Compound & Case & Method & CO adsorption energy (HSE06) [eV] \\
\hline
wurtz-stannite AgCd$_2$GaS$_4$ & (110) surface plane & the study of adsorption in HSE06 (starting from r2SCAN+rVV10's structures) & -0.24 \\